DyTi2InGa3 (space group Fmm2, no. 42) was studied in EV93, where its mean density of states in a window of roughly ±0.4 eV centred on EF equals 1.199 states/eV per atom, its spin polarization P close to the Fermi level equals -30.91 % and its maximum local spin moment equals 4.640 Bohr magnetons. Within r²SCAN, a neutral S vacancy (4-fold site) in SrCo6S8 (space group R-3) (30-atom cell) (remark: doubtful: the average over energy may be far from the value at the Fermi level itself, and can even change the other way) is found to have a mean density of states in a window of roughly ±0.4 eV centred on EF of 0.638 states/eV per atom. Mn_Cr in CrPt7 (space group Fm-3m, no. 225) (on 1 of 4 sublattice sites) was studied in HSE06, where its mean density of states in a window of roughly ±0.4 eV centred on EF equals 0.644 states/eV per atom, its spin polarization P close to the Fermi level equals -18.78 %, its net magnetic moment of the simulation cell (spin only) equals 26.47 Bohr magnetons and its maximum local spin moment equals 4.454 Bohr magnetons. Within PBEsol, neutral Va_Ga (site 2 of 2) in AgZn7Ga4 (space group P-3m1, no. 164) (48 atoms per supercell) is found to have a mean density of states in a window of roughly ±0.4 eV centred on EF of 0.312 states/eV per atom. NiCuTe4 (space group P2/m, no. 10) was studied in LDA, where its mean density of states in a window of roughly ±0.4 eV centred on EF equals 0.562 states/eV per atom. In substituting for Au (site 3 of 3) in Sr2Au4Ga3Al (space group C222) (1 in 12) was studied in PBEsol, where its mean density of states in a window of roughly ±0.4 eV centred on EF equals 0.419 states/eV per atom. Within HSE12, Zn_Nb in β-W-type Nb3In (on 1 of 24 sublattice sites) is found to have a mean density of states in a window of roughly ±0.4 eV centred on EF of 0.743 states/eV per atom. Within r2SCAN+rVV10, Pb substituting for Ga (5-fold site) in Ca2Zn4Ga3Al (space group C222) (1 in 9) is found to have a mean density of states in a window of roughly ±0.4 eV centred on EF of 0.296 states/eV per atom. Ti substituting for V in V (space group Im-3m) (6.25% Ti) was studied in r²SCAN, where its mean density of states in a window of roughly ±0.4 eV centred on EF equals 1.621 states/eV per atom. A neutral C vacancy (site 2 of 3) in Ti6C5F (space group C2/m) (36-atom cell) was studied in HISS, where its mean density of states in a window of roughly ±0.4 eV centred on EF equals 0.249 states/eV per atom. Within HSE06+D3(BJ), neutral Va_Te in Pt3TeS3Se2 (space group P3m1, no. 156) (36 atoms per supercell) is found to have a mean density of states in a window of roughly ±0.4 eV centred on EF of 0.144 states/eV per atom. Neutral Va_Mg in Mg2YCu9 (space group C2/m, no. 12) (36 atoms per supercell) was studied in r2SCAN+SOC, where its mean density of states in a window of roughly ±0.4 eV centred on EF equals 0.407 states/eV per atom. Within r²SCAN, neutral Zn_i in La2Pd5Zn2 (space group P4/mmm, no. 123) (36 atoms per supercell) is found to have a mean density of states in a window of roughly ±0.4 eV centred on EF of 0.396 states/eV per atom. A substitutional vanadium impurity at the Ru site in B2 ruthenium monosilicide (on 1 of 16 sublattice sites) was studied in HSE03, where its mean density of states in a window of roughly ±0.4 eV centred on EF equals 0.267 states/eV per atom. Within r2SCAN-L, Sb_Si (next to 8 Mo and 2 Si) in tetragonal pentamolybdenum trisilicide (space group I4/mcm, no. 140) (on 1 of 18 sublattice sites) is found to have a mean density of states in a window of roughly ±0.4 eV centred on EF of 0.675 states/eV per atom. Within MS1, O_N (next to 1 Nb, 3 Ta and 2 V) in Ta2NbVN4 (space group Pmm2, no. 25) (on 1 of 16 sublattice sites) is found to have a mean density of states in a window of roughly ±0.4 eV centred on EF of 0.127 states/eV per atom. Within TM, Y3MnAl3Ge2 (space group P-62m) is found to have a mean density of states in a window of roughly ±0.4 eV centred on EF of 0.460 states/eV per atom, a spin polarization P close to the Fermi level of -41.99 % and a maximum local spin moment of 2.135 Bohr magnetons. Within r²SCAN, YbAu2 (space group I4/mmm, no. 139) (remark: doubtful) is found to have a mean density of states in a window of roughly ±0.4 eV centred on EF of 5.031 states/eV per atom. Within HSE06, Cd_Ag (site 2 of 2) in Ag2La4HgSn (space group Pmmm, no. 47) (with 12.5% cadmium) is found to have a mean density of states in a window of roughly ±0.4 eV centred on EF of 0.744 states/eV per atom. Fe13Co2Ir (space group P4/mmm, no. 123) was studied in PBEsol, where its mean density of states in a window of roughly ±0.4 eV centred on EF equals 0.817 states/eV per atom, its spin polarization P close to the Fermi level equals 10.56 %, its Voigt–Reuss–Hill shear modulus equals 103.6 GPa, its VRH Young's modulus equals 267.3 GPa, its elastic stiffness constant C11 equals 302.2 GPa and its elastic stiffness constant C12 equals 165.0 GPa. Within SCAN+rVV10, Cu_Pt (site 2 of 2) in Fe4Pt3Ni (space group P4/mmm, no. 123) (with 16.7% copper) is found to have a mean density of states in a window of roughly ±0.4 eV centred on EF of 0.650 states/eV per atom, a spin polarization P close to the Fermi level of -55.95 %, a net magnetic moment of the simulation cell (spin only) of 27.93 Bohr magnetons and a maximum local spin moment of 3.183 Bohr magnetons. Within r2SCAN+rVV10, Sc2Zr3TiNb2C8 (space group C2/m, no. 12) is found to have a mean density of states in a window of roughly ±0.4 eV centred on EF of 0.166 states/eV per atom and an energy of mixing ΔE_mix (reference states: ScZr2NbC4 and ScTi2NbC4, both in space group Imma) of 16.56 meV/atom. Within r²SCAN, neutral Bi_S in RhBiS2 (space group R-3m, no. 166) (28 atoms per supercell) (remark: doubtful) is found to have a mean density of states in a window of roughly ±0.4 eV centred on EF of 0.337 states/eV per atom. Within r²SCAN, Sb_Sn (6-fold site) in YV6Sn6 (space group P6/mmm, no. 191) (on 1 of 18 sublattice sites) is found to have a mean density of states in a window of roughly ±0.4 eV centred on EF of 0.569 states/eV per atom. Li14MnCuO9 (space group P3) was studied in PBEsol, where its mean density of states in a window of roughly ±0.4 eV centred on EF equals 0.398 states/eV per atom and its maximum local spin moment equals 3.271 Bohr magnetons. Au3Cu2Zn3 (space group P-62m) was studied in PBEsol, where its mean density of states in a window of roughly ±0.4 eV centred on EF equals 0.299 states/eV per atom. Se_Cu (site 1 of 2) in Cu3AsS4 (space group I-42m, no. 121) (on 1 of 12 sublattice sites) was studied in PBEsol, where its mean density of states in a window of roughly ±0.4 eV centred on EF equals 0.430 states/eV per atom. Ca4Mg3 (space group R-3, no. 148) was studied in PBEsol, where its mean density of states in a window of roughly ±0.4 eV centred on EF equals 0.900 states/eV per atom, its Voigt–Reuss–Hill shear modulus equals 10.39 GPa, its VRH Young's modulus equals 27.29 GPa, its elastic stiffness constant C11 equals 48.40 GPa, its elastic stiffness constant C12 equals 15.41 GPa and its elastic stiffness constant C13 equals 9.77 GPa. Within HSE06, Pd_Au (site 1 of 2) in Sr4Au3Bi (space group I4/mmm, no. 139) (on 1 of 15 sublattice sites) is found to have a mean density of states in a window of roughly ±0.4 eV centred on EF of 0.416 states/eV per atom. Sn2TiTe2Se4 (space group C2/m, no. 12) was studied in rev-vdW-DF2, where its mean density of states in a window of roughly ±0.4 eV centred on EF equals 0.636 states/eV per atom and its energy of mixing ΔE_mix (reference states: Sn2TiSe6 and Sn2TiTe6, both in space group P-31m) equals 6.064 meV/atom. Within r²SCAN, Mo_Ti in ZrTi2V3C6 (space group C2/m, no. 12) (on 1 of 4 sublattice sites) is found to have a mean density of states in a window of roughly ±0.4 eV centred on EF of 0.413 states/eV per atom. Cu3Sn2Bi (space group P6_3/mmc, no. 194) was studied in r²SCAN, where its mean density of states in a window of roughly ±0.4 eV centred on EF equals 0.385 states/eV per atom.